Relaxed structures from a DFT study of one S atom on free-standing monolayer h-BN with a 21.8° tilt boundary of pentagons and heptagons, with B-B bonds; the relaxed defect's two sides differ

They can include metastable forms, forms that only their symmetry keeps from distorting, and reference structures, such as a clean host or a free molecule. Many lattices were held, and may come from another functional. Learned potentials proposed many of the starting structures, and made any amorphous part.

A sheet (48 B, 48 N and 1 S atoms), relaxed in r2SCAN+rVV10:
97
Lattice="13.2462 0 0 0 19.3225 0 0 0 14" pbc="T T F"
N 3.392 9.662 4.989
N 10.014 9.662 4.994
B 4.254 8.552 5.111
B 10.876 8.552 5.112
B 4.254 10.771 5.114
B 10.876 10.771 5.118
N 5.626 8.946 5.165
N 12.25 8.945 5.157
B 1.996 9.661 5.233
B 8.618 9.661 5.249
N 5.627 10.377 5.166
N 12.25 10.378 5.161
N 3.763 7.257 5.316
N 10.386 7.259 5.329
N 3.763 12.066 5.322
N 10.386 12.063 5.341
B 0.021 7.97 5.368
B 6.643 7.972 5.382
N 1.43 8.292 5.376
N 8.052 8.295 5.396
N 1.43 11.031 5.38
N 8.052 11.027 5.403
B 0.021 11.353 5.374
B 6.643 11.35 5.388
N 12.774 6.587 5.548
B 2.337 7.125 5.455
B 8.96 7.131 5.48
B 2.337 12.197 5.461
B 8.96 12.19 5.491
B 4.737 6.24 5.577
B 11.36 6.243 5.591
N 6.148 6.59 5.558
N 6.149 12.732 5.567
N 12.774 12.735 5.559
B 4.737 13.082 5.585
B 11.36 13.079 5.604
N 1.87 5.781 5.715
N 1.87 13.541 5.723
B 0.458 5.505 5.774
B 7.078 5.513 5.802
N 8.491 5.793 5.755
N 8.491 13.528 5.769
B 0.458 13.817 5.783
B 7.078 13.808 5.815
N 4.255 4.917 5.877
N 10.881 4.926 5.918
N 4.256 14.405 5.886
N 10.881 14.395 5.933
B 2.822 4.71 5.954
B 9.444 4.726 5.997
B 2.822 14.612 5.962
B 9.444 14.595 6.012
B 5.201 3.852 6.131
N 6.608 4.167 6.086
N 13.238 4.16 6.066
N 6.608 15.154 6.099
N 13.237 15.163 6.074
B 5.202 15.47 6.141
B 11.831 3.862 6.173
B 11.831 15.46 6.183
N 2.347 3.404 6.337
N 2.347 15.919 6.342
N 4.734 2.513 6.446
B 0.927 3.121 6.407
B 7.543 3.121 6.404
N 8.965 3.42 6.363
N 8.965 15.901 6.378
B 0.927 16.202 6.412
B 7.543 16.2 6.416
N 11.371 2.534 6.526
N 4.735 16.809 6.451
N 11.371 16.788 6.535
B 5.645 1.389 6.691
N 7.056 1.776 6.732
B 3.315 2.384 6.671
B 9.94 2.406 6.688
B 3.316 16.94 6.674
B 9.94 16.916 6.699
N 7.056 17.546 6.739
B 5.646 17.934 6.696
B 12.282 1.408 6.804
B 12.282 17.915 6.808
N 5.081 0.001 6.877
N 11.73 0 6.912
N 0.449 1.815 6.888
N 0.449 17.509 6.891
B 10.285 0.001 7.123
B 8.053 0.829 7.097
B 8.053 18.495 7.101
B 3.651 0.001 7.219
N 9.453 1.179 7.168
N 9.453 18.145 7.174
N 2.851 1.203 7.306
N 2.851 18.121 7.307
B 1.445 1.1 7.629
B 1.445 18.225 7.63
S 0.917 0.002 9.011

A sheet (48 B, 48 N and 1 S atoms), relaxed in r2SCAN+rVV10:
97
Lattice="13.2462 0 0 0 19.3225 0 0 0 14" pbc="T T F"
S 0.853 19.312 5.578
N 10.028 9.663 6.428
N 3.389 9.663 6.486
B 4.256 8.561 6.639
B 10.891 8.56 6.604
N 5.633 8.948 6.649
B 4.256 10.765 6.647
B 10.891 10.766 6.611
N 12.265 8.949 6.679
B 8.638 9.662 6.736
N 5.633 10.377 6.654
N 12.265 10.376 6.684
B 2.011 9.662 6.837
N 10.397 7.284 6.888
B 6.652 7.998 6.934
N 8.064 8.315 6.923
N 8.064 11.01 6.93
B 6.652 11.326 6.943
N 10.397 12.04 6.903
B 1.435 1.058 6.957
B 8.972 7.163 7.046
N 3.767 7.295 6.974
B 0.029 8.005 7.01
N 1.437 8.323 7.045
B 0.029 11.318 7.021
N 3.767 12.028 6.991
B 1.435 18.257 6.967
N 1.437 11 7.054
B 8.972 12.161 7.059
B 11.37 6.296 7.24
N 6.157 6.639 7.2
B 2.348 7.18 7.183
B 2.348 12.142 7.199
N 6.157 12.684 7.216
N 2.848 1.172 7.251
B 4.747 6.303 7.285
N 12.78 6.645 7.256
N 12.78 12.677 7.274
B 4.747 13.019 7.303
B 11.37 13.026 7.259
N 2.848 18.146 7.263
B 3.662 -0.002 7.384
B 7.089 5.57 7.448
N 8.5 5.843 7.37
N 8.5 13.48 7.387
N 1.878 5.872 7.547
B 7.089 13.752 7.466
B 9.452 4.779 7.6
N 10.887 4.987 7.57
B 0.467 5.592 7.564
N 1.878 13.45 7.569
B 0.466 13.729 7.585
N 10.887 14.334 7.591
B 9.452 14.543 7.62
N 0.454 1.788 7.69
B 3.326 2.408 7.714
N 6.619 4.231 7.733
B 2.833 4.8 7.717
N 4.268 5.002 7.656
N 4.268 14.319 7.677
B 2.833 14.522 7.74
B 3.326 16.913 7.732
N 0.454 17.532 7.706
N 5.088 -0.001 7.774
B 0.934 3.166 7.846
B 5.215 3.92 7.792
B 11.841 3.922 7.771
N 13.242 4.247 7.81
N 6.619 15.091 7.752
N 13.242 15.074 7.832
B 5.215 15.402 7.812
B 11.841 15.399 7.792
B 5.653 1.398 7.912
B 12.287 1.403 7.861
N 4.748 2.553 7.888
N 11.386 2.562 7.928
B 7.551 3.156 7.91
N 2.353 3.459 7.868
N 8.973 3.461 7.891
N 2.353 15.862 7.891
N 8.973 15.861 7.911
B 0.935 16.155 7.868
B 7.551 16.166 7.927
N 4.748 16.769 7.906
N 11.386 16.761 7.945
B 5.653 17.924 7.922
B 12.287 17.919 7.872
N 11.74 0 8.011
N 7.061 1.785 8.065
B 9.956 2.429 8.085
B 9.956 16.894 8.102
N 7.061 17.538 8.077
B 10.305 0.001 8.32
B 8.067 0.823 8.334
B 8.067 18.501 8.34
N 9.467 1.165 8.413
N 9.468 18.16 8.422

A sheet (48 B, 48 N and 1 S atoms), relaxed in r2SCAN+rVV10:
97
Lattice="13.2462 0 0 0 19.3225 0 0 0 14" pbc="T T F"
N 3.412 9.693 5.224
B 10.868 8.607 5.334
B 4.291 10.805 5.295
B 4.252 8.59 5.439
N 12.249 8.985 5.374
N 10.025 9.729 5.363
N 5.663 10.41 5.413
N 3.821 12.111 5.431
N 10.35 7.306 5.45
N 5.625 8.983 5.516
B 2.011 9.695 5.458
N 12.271 10.407 5.53
B 0.01 8.002 5.553
N 1.42 8.324 5.605
B 8.631 9.712 5.608
B 10.907 10.816 5.577
N 1.468 11.06 5.604
B 11.318 6.282 5.67
N 12.74 6.615 5.662
B 2.31 7.156 5.722
B 8.926 7.174 5.656
N 3.738 7.301 5.666
B 6.629 8.009 5.7
N 8.039 8.342 5.672
B 0.06 11.374 5.721
B 6.687 11.384 5.685
B 2.393 12.224 5.657
B 4.817 13.118 5.705
N 8.089 11.069 5.819
N 6.23 12.775 5.782
B 0.412 5.531 5.897
N 1.825 5.799 5.929
N 8.431 5.829 5.891
B 4.693 6.275 5.913
N 6.105 6.629 5.879
N 10.446 12.093 5.916
N 10.814 4.963 5.952
B 7.019 5.539 6.028
B 9.018 12.222 5.99
N 12.832 12.733 6.038
N 1.943 13.534 6.029
N 4.358 14.439 5.982
N 13.171 4.178 6.122
B 9.375 4.758 6.062
B 7.164 13.844 6.118
B 11.756 3.907 6.192
B 2.759 4.716 6.186
N 4.188 4.941 6.18
B 11.437 13.104 6.192
N 8.574 13.569 6.241
B 2.932 14.589 6.225
N 6.52 4.19 6.302
B 0.541 13.782 6.318
N 6.707 15.199 6.344
B 5.293 15.493 6.312
B 0.843 3.122 6.444
N 8.872 3.455 6.419
B 5.112 3.86 6.405
N 11.262 2.599 6.543
B 7.454 3.138 6.542
N 2.265 3.377 6.483
N 10.992 14.433 6.587
B 9.545 14.625 6.556
N 4.623 2.506 6.715
B 9.839 2.464 6.748
N 4.81 16.807 6.679
B 12.147 1.498 6.807
N 0.329 1.796 6.797
B 3.193 2.318 6.832
N 2.515 15.785 6.849
B 7.62 16.234 6.765
B 5.551 1.385 6.915
N 6.962 1.794 6.891
N 0.124 15.03 6.917
N 9.059 15.947 6.868
N 11.577 0.147 7.044
B 12 15.46 6.965
N 7.082 17.573 7.049
B 5.667 17.941 6.957
B 3.449 16.823 7.13
N 5.026 19.314 7.127
N 11.525 16.882 7.249
B 10.027 16.976 7.219
B 10.167 0.111 7.317
B 7.966 0.878 7.289
N 2.675 1.051 7.346
N 9.35 1.271 7.303
B 1.243 0.908 7.421
B 12.176 18.203 7.438
B 8.037 18.546 7.408
N 9.444 18.227 7.536
B 3.586 19.223 7.491
B 1.231 15.754 7.579
N 3 17.963 7.888
B 1.741 17.6 8.519
S 0.432 18.924 8.5
N 1.082 16.436 8.776

A sheet (48 B, 48 N and 1 S atoms), relaxed in r2SCAN+rVV10:
97
Lattice="13.2462 0 0 0 19.3225 0 0 0 14" pbc="T T F"
N 3.396 9.689 5.414
N 10.037 9.714 5.424
B 4.251 8.574 5.486
N 5.627 8.967 5.517
B 10.885 8.601 5.553
N 12.261 8.984 5.638
B 8.635 9.706 5.644
N 5.645 10.399 5.551
B 4.269 10.791 5.552
B 10.91 10.814 5.593
N 3.752 7.275 5.676
N 10.372 7.312 5.743
B 6.637 7.996 5.738
B 2.009 9.68 5.715
N 12.276 10.413 5.664
B 2.329 7.14 5.841
B 0.023 8.003 5.826
N 1.435 8.312 5.827
N 8.045 8.338 5.77
N 8.084 11.07 5.791
B 6.673 11.372 5.779
N 3.791 12.071 5.842
N 10.436 12.108 5.821
S 0.649 18.332 5.77
B 4.716 6.248 5.904
N 6.126 6.61 5.902
B 8.943 7.177 5.868
N 1.457 11.034 5.946
B 0.052 11.373 5.937
B 9.006 12.232 5.903
N 1.852 5.786 6.048
B 11.34 6.301 6.012
N 12.759 6.627 5.98
N 6.194 12.748 5.989
N 4.221 4.908 6.148
B 0.437 5.533 6.138
N 8.456 5.838 6.137
B 2.373 12.188 6.074
B 4.781 13.074 6.093
B 11.418 13.116 6.128
N 8.548 13.576 6.143
B 2.79 4.685 6.171
B 7.044 5.535 6.163
N 12.823 12.752 6.163
B 7.132 13.831 6.208
N 2.3 3.328 6.343
N 10.842 4.995 6.33
B 1.282 0.639 6.418
B 0.873 3.08 6.449
B 5.15 3.836 6.411
N 6.557 4.184 6.437
N 13.202 4.186 6.373
B 9.405 4.783 6.401
N 10.96 14.457 6.383
B 9.516 14.648 6.372
B 3.234 2.24 6.527
B 11.789 3.93 6.514
N 1.92 13.494 6.481
B 0.508 13.799 6.542
N 4.315 14.37 6.487
N 6.664 15.17 6.501
N 0.355 1.719 6.579
N 4.668 2.465 6.631
B 12.219 18.182 6.61
N 2.705 0.891 6.664
B 2.898 14.534 6.74
B 5.259 15.442 6.665
B 11.932 15.522 6.677
N 9.031 15.965 6.677
N 11.462 16.914 6.689
B 12.185 1.47 6.803
N 11.306 2.618 6.835
B 7.493 3.153 6.778
N 8.911 3.484 6.776
B 7.601 16.233 6.752
B 5.607 1.373 6.929
B 10.013 17.001 6.932
N 11.622 0.129 7.005
N 0.056 15.123 6.954
N 4.784 16.767 7.017
N 7.008 1.797 7.077
B 9.889 2.48 7.085
N 7.089 17.573 7.056
B 5.676 17.927 7.083
N 5.069 19.302 7.114
B 3.6 19.241 7.24
N 2.463 15.766 7.324
B 10.239 0.09 7.41
B 3.421 16.83 7.45
N 9.475 18.207 7.426
B 8.069 18.532 7.405
B 8.018 0.869 7.466
N 9.41 1.252 7.576
B 1.025 15.99 7.636
N 2.979 18.136 7.977
B 1.705 17.82 8.401
N 0.691 17.035 8.586
